NiAs-type MgSe / r²SCAN+rVV10 / mean atomic volume: 20.4 Å3/atom
(10-11)-oriented Ca3Sc4O8 surface (R-3m) / r2SCAN / specific surface energy: 1.04 J/m2
C1b MgAgAs / Meep, on r²SCAN / 365 nm extinction ratio as a wire-grid polarizer: 28.3 dB / wire-grid polarizer transmittance at 365 nm: 63 %
AuVS2 (P6_3/mmc), temperature: 300 / Boltzmann equation in PET-OMat, on a structure that the potential relaxed and DFT didn't (remark: without scattering by spins) / average κL at 300 K (MLIP, BTE): 31.78 W m-1 K-1 / maximum directional lattice thermal conductivity κ_lat at T = 300 K (BTE with MLIP force constants): 32.06 W m-1 K-1 / κL along the lowest-κ direction at 300 K (MLIP, BTE): 31.65 W m-1 K-1 / κL,max/κL,min at 300 K (MLIP, BTE): 1.01 / mean phonon thermal conductivity κph at 300 K for isotopically pure material (Boltzmann transport, machine-learned force field): 31.95 W m-1 K-1 / MLIP lattice thermal conductivity in the a direction at 300 K from the phonon BTE: 31.65 W m-1 K-1
In8As2Se9 (P3) / r²SCAN+rVV10 / magnetic moment per atom: 0.00 μ_B/atom
Mg3AlHfTi3N8 (R-3m) / r2SCAN / D_calc: 5.64 g/cm³ / ΔE vs. competing phases: 69 meV per atom / E_coh: 5.80 eV/atom / N(EF): 0.16 per eV per atom
Y2SnS5 (Imm2), (010) surface / r2SCAN / specific surface energy: 0.12 J/m2
Li2Al (Immm) / r2SCAN / D_calc: 1.36 g/cm³ / E_coh: 2.36 eV/atom / N(EF): 0.279 per eV per atom
layered alpha-LiAlO2 / G₀W₀@r²SCAN / calculated minimum direct band gap (G0W0+SOC): 10.30 eV / calculated minimum direct gap minus fundamental gap from G0W0 with spin-orbit coupling: 0.12 eV
HfTa10Nb3C7 (P3) / r2SCAN / magnetic moment per atom: 0.00 μ_B/atom
YCu3Sc2S6 (P2/m) / r2SCAN / D_calc: 4.11 g/cm³ / ΔE vs. competing phases: 14 meV per atom / E_coh: 4.98 eV/atom
GeSeS (I212121) / r2SCAN / D_calc: 3.86 g/cm³ / ΔE vs. competing phases: 9 meV per atom [experimental value: GeSeS (α): density 4 g/cm³]